Simulation summary

compound, symmetry, system, functional, remark, defect formation energy [eV]
hexagonal MoRuN2, "P63/mmc, no. 194", "neutral molybdenum vacancy (V(Mo)), 32-atom cell, μi = μi(pure element)", DFT-LDA, doubtful: it includes the strain energy of another functional's geometry, 1.86
trigonal ordered MoS0.25Se1.75, "P3m1, no. 156", "neutral molybdenum self-interstitial (Mo(i)), 36-atom cell, μi = μi(pure element)", r2SCAN+rVV10, -, 4.24